First-principles data

When rhombohedral Ti2SnN in R3m, rhombohedral is calculated with DFT (r2SCAN), the intensity reflection coefficient at 450 nm is 49 %, the intensity reflection coefficient at 550 nm is 50 %, the intensity reflection coefficient at 633 nm is 50 % and the intensity reflection coefficient at 650 nm is 50 %.
When tetragonal Fe2PtAu in P4/mmm, tetragonal is calculated with DFT (r2SCAN), the ε″ (interband, 3 eV) is 13 and the ε″ (interband, 5 eV) is 6.8.